Simulation summary

formula  space group  system  theory  remark  wavenumber of the lowest-lying optical phonon at the Brillouin zone centre (negative if imaginary) [cm⁻¹]
Sb4S5  P21  at 1 GPa  MACE-MPA-0+D3(BJ) (machine-learned potential)  doubtful: it relaxed to a cell whose proportions differ from the given one's by over 8%  26.16